First-principles data

Calculations on Hf<sub>2</sub>W<sub>2</sub>N<sub>5</sub> (C2/m) (+4.5% isotropic strain within the (001) plane) with WC yield a density of states within about 0.2 eV of the Fermi level of 0.259 states/eV per atom.